Computed values

Calculations on a neutral gallium vacancy defect in Cu₂GaScO₄ (P3̄m1, No. 164) (32 atoms per supercell) with PBEsol yield a total magnetic moment per cell of 3 μ_B and a maximum spin magnetic moment on a single atom of 0.224 μ_B.
With LDA, we obtain for a tin atom occupying an arsenic lattice site (site 2 of 3) in InAlPAs (Pm, No. 6) (1 out of 6) (remark: doubtful) a total magnetic moment per cell of 0.244 μ_B and a maximum spin magnetic moment on a single atom of 0.079 μ_B.
Calculations on a vanadium atom occupying a tungsten lattice site in WMoO₆ (P4cc, No. 103) (1 out of 4) with PBEsol (remark: doubtful: the moment doesn't fit the electron count, so bands are partly filled on this k-mesh) yield a total magnetic moment per cell of 0.616 μ_B and a maximum spin magnetic moment on a single atom of 0.091 μ_B.
Calculations on a phosphorus atom occupying an oxygen lattice site (next to 2 Cd and 4 Mg) in Mg₂CdO₃ (C2/m, No. 12) (5.56% P-doped) with vdW-DF yield a total magnetic moment per cell of 1 μ_B and a maximum spin magnetic moment on a single atom of 0.453 μ_B.
With r2SCAN, we obtain for Nb substituting for Ti in geikielite (MgTiO3) (R-3) (12.5% Nb) a total magnetic moment per cell of 0.999 μ_B and a maximum spin magnetic moment on a single atom of 0.137 μ_B.
With PBEsol, we obtain for Sb substituting for Cd in CdZn3S4 (P-43m) (1 in 4) (remark: doubtful) a total magnetic moment per cell of 0.922 μ_B.
With r2SCAN, we obtain for a neutral Zr vacancy in monoclinic ZrO2 (P21/c) (24-atom cell) a total magnetic moment per cell of 4 μ_B and a maximum spin magnetic moment on a single atom of 0.810 μ_B.
Calculations on Na₄Li₂MnCl₈ (I4/mmm, No. 139) with r2SCAN yield a total magnetic moment per cell of 10 μ_B and a maximum spin magnetic moment on a single atom of 4.464 μ_B.
With r2SCAN, we obtain for Mn substituting for Cr in MgCr2O4 (Fd-3m) (12.5% Mn) (remark: not the ground state) a total magnetic moment per cell of 25 μ_B and a maximum spin magnetic moment on a single atom of 3.760 μ_B.
With vdW-DF-cx, we obtain for a sulfur atom occupying a nitrogen lattice site (site 1 of 4) in alpha-trisilicon tetranitride (1 out of 16) (remark: doubtful: the moment doesn't fit the electron count, so bands are partly filled on this k-mesh) a total magnetic moment per cell of 0.833 μ_B and a maximum spin magnetic moment on a single atom of 0.176 μ_B.
Calculations on a neutral F interstitial in K2GeF6 (P-3) (27-atom cell) with r2SCAN yield a total magnetic moment per cell of 1 μ_B and a maximum spin magnetic moment on a single atom of 0.638 μ_B.
Calculations on a neutral aluminum vacancy defect (site 2 of 2) in Al₂TaNbO₈ (Pnc2, No. 30) (48 atoms per supercell) with r2SCAN+D3(BJ)-ATM yield a total magnetic moment per cell of 3 μ_B and a maximum spin magnetic moment on a single atom of 0.693 μ_B.
Calculations on a fluorine atom occupying an oxygen lattice site (site 1 of 4) in Mg₄TiSiO₈ (P3m1, No. 156) (12.5% F-doped) with PBEsol yield a total magnetic moment per cell of 0.987 μ_B and a maximum spin magnetic moment on a single atom of 0.810 μ_B.
With HSE06, we obtain for a neutral Te-on-Pb antisite (next to 2 Se and 4 Te) in Sn2Pb3Se4Te (I4mm) (30-atom cell) (remark: doubtful) a total magnetic moment per cell of 0.496 μ_B and a maximum spin magnetic moment on a single atom of 0.096 μ_B.
With PBE, we obtain for a neutral Si vacancy (site 2 of 2) in GeSi3O8 (P2/m) (48-atom cell) (remark: doubtful: the moment doesn't fit the electron count, so bands are partly filled on this k-mesh) a total magnetic moment per cell of 2.666 μ_B and a maximum spin magnetic moment on a single atom of 0.288 μ_B.
With PBE+D3(BJ), we obtain for a neutral Zn-on-Sn antisite in Cu2ZnSnS4 (I-42m) (32-atom cell) (remark: doubtful: the moment doesn't fit the electron count, so bands are partly filled on this k-mesh) a total magnetic moment per cell of 0.735 μ_B and a maximum spin magnetic moment on a single atom of 0.052 μ_B.
With HSEsol, we obtain for a neutral phosphorus vacancy defect (site 2 of 5) in GaAl₄P₅ (Cm, No. 8) (30 atoms per supercell) (remark: doubtful) a total magnetic moment per cell of 0.500 μ_B and a maximum spin magnetic moment on a single atom of 0.066 μ_B.
Calculations on a magnesium atom occupying an aluminum lattice site in delafossite silver aluminium oxide (R3̄m, No. 166) (1 out of 7) with B3LYP (remark: doubtful) yield a total magnetic moment per cell of 0.250 μ_B and a maximum spin magnetic moment on a single atom of 0.028 μ_B.
Calculations on In substituting for Si (site 3 of 3) in HfSiC2 (P3m1) (1 in 9) with PBEsol (remark: doubtful: the moment doesn't fit the electron count, so bands are partly filled on this k-mesh) yield a total magnetic moment per cell of 0.585 μ_B and a maximum spin magnetic moment on a single atom of 0.051 μ_B.
Calculations on Ge substituting for N (next to 4 Y) in Y2CN3Br (Cmmm) (1 in 12) with PBE yield a total magnetic moment per cell of 0.999 μ_B and a maximum spin magnetic moment on a single atom of 0.196 μ_B.
Calculations on a cadmium atom occupying an aluminum lattice site (site 2 of 3) in Ga₅Al₃Se₈ (P3m1, No. 156) (1 out of 12) with vdW-DF yield a total magnetic moment per cell of 0.961 μ_B and a maximum spin magnetic moment on a single atom of 0.124 μ_B.
With PBEsol, we obtain for an iridium atom occupying a ruthenium lattice site in Ba₂LaRuO₆ (R3̄, No. 148) (25% Ir-doped) (remark: doubtful) a total magnetic moment per cell of 11 μ_B.
Calculations on a neutral yttrium vacancy defect (7-fold site) in Sc₄Y₂O₉ (R3, No. 146) (60 atoms per supercell) with PBEsol yield a total magnetic moment per cell of 2.983 μ_B and a maximum spin magnetic moment on a single atom of 0.421 μ_B.
Calculations on a gold atom occupying a cadmium lattice site in CdZn₂S₃ (I4̄m2, No. 119) (1 out of 5) with RPBE (remark: doubtful: the moment doesn't fit the electron count, so bands are partly filled on this k-mesh) yield a total magnetic moment per cell of 0.852 μ_B and a maximum spin magnetic moment on a single atom of 0.193 μ_B.
With PBEsol, we obtain for a neutral scandium vacancy defect in YSc₂In₂N₅ (R3̄m, No. 166) (30 atoms per supercell) (remark: doubtful: the moment doesn't fit the electron count, so bands are partly filled on this k-mesh) a total magnetic moment per cell of 1.972 μ_B and a maximum spin magnetic moment on a single atom of 0.269 μ_B.
Calculations on a neutral tungsten vacancy defect in alpha-tungstia (P4/nmm, No. 129) (32 atoms per supercell) with r2SCAN+rVV10 yield a total magnetic moment per cell of 6 μ_B and a maximum spin magnetic moment on a single atom of 2.032 μ_B.
With r2SCAN+rVV10, we obtain for a gallium atom occupying a manganese lattice site in manganous sulfide (I4̄m2, No. 119) (1 out of 16) a total magnetic moment per cell of 4 μ_B and a maximum spin magnetic moment on a single atom of 4.127 μ_B.
With PBE, we obtain for an antimony atom occupying a germanium lattice site (site 1 of 2) in HfTiGe₂O₈ (I4̄m2, No. 119) (1 out of 4) (remark: doubtful) a total magnetic moment per cell of 0.111 μ_B and a maximum spin magnetic moment on a single atom of 0.012 μ_B.
Calculations on a tin atom occupying a gallium lattice site in zincblende gallium mononitride (F4̄3m, No. 216) (1 out of 16) with PBEsol (remark: doubtful) yield a total magnetic moment per cell of 0.382 μ_B and a maximum spin magnetic moment on a single atom of 0.032 μ_B.
With LDA, we obtain for a niobium atom occupying a tungsten lattice site (site 1 of 2) in WMoS₃Se (P3m1, No. 156) (16.7% Nb-doped) (remark: doubtful) a total magnetic moment per cell of 0.000 μ_B and a maximum spin magnetic moment on a single atom of 0.000 μ_B.
With PBEsol, we obtain for N substituting for O (site 6 of 6) in HfWO5 (Pmm2) (10% N) a total magnetic moment per cell of 1.061 μ_B.
Calculations on a neutral gallium vacancy defect in InGaAl₂O₆ (R3, No. 146) (40 atoms per supercell) with PBEsol yield a total magnetic moment per cell of 3 μ_B and a maximum spin magnetic moment on a single atom of 0.261 μ_B.